gold in No. 229 by LDA -> density of states within about 0.2 eV of the Fermi level 0.279 states/eV per atom, mean Fermi velocity 14.11 10⁵ m/s
Fe2 Ga1 Ru1 in No. 225 by LDA -> density of states within about 0.2 eV of the Fermi level 1.273 states/eV per atom, mean Fermi velocity 1.965 10⁵ m/s, spin polarisation near the Fermi level -19.86 %, largest spin moment on one atom 1.920 μB
hcp silver by revPBE+D3(BJ) -> density of states within about 0.2 eV of the Fermi level 0.281 states/eV per atom
Fe1 Ni6 Pt1 in No. 123, -4.5% (001) biaxial strain, out-of-plane dimension fixed by WC -> density of states within about 0.2 eV of the Fermi level 1.193 states/eV per atom, spin polarisation near the Fermi level -50.66 %, largest spin moment on one atom 2.649 μB
Mo1 Si2 Ti1 in No. 25, +1.5% (001) biaxial strain, out-of-plane dimension fixed by r2SCAN -> density of states within about 0.2 eV of the Fermi level 0.424 states/eV per atom, mean Fermi velocity 5.703 10⁵ m/s, energy relative to the unstrained cell 8.329 meV/atom, mean in-plane stress, positive in tension 6.300 GPa
C2 W1 Zr1 in No. 25 by PBEsol -> density of states within about 0.2 eV of the Fermi level 0.769 states/eV per atom, mean Fermi velocity 2.922 10⁵ m/s
As1 Nb2 P1 S6 in No. 8 by PBE -> density of states within about 0.2 eV of the Fermi level 0.400 states/eV per atom
tungsten phosphide in No. 225 by WC -> density of states within about 0.2 eV of the Fermi level 1.063 states/eV per atom, mean Fermi velocity 5.233 10⁵ m/s
Mo1 Ru6 W1 in No. 187 by RPBE -> density of states within about 0.2 eV of the Fermi level 1.046 states/eV per atom
Au5 Ba1 in No. 191 by r2SCAN (remark: doubtful: the k-mesh, or the interpolation on it, may be too coarse) -> density of states within about 0.2 eV of the Fermi level 0.463 states/eV per atom
La1 Pt2 Si2 in No. 129 by WC -> density of states within about 0.2 eV of the Fermi level 0.528 states/eV per atom
Si2 Ta1 Ti1 in No. 25 by WC -> density of states within about 0.2 eV of the Fermi level 0.415 states/eV per atom, mean Fermi velocity 6.093 10⁵ m/s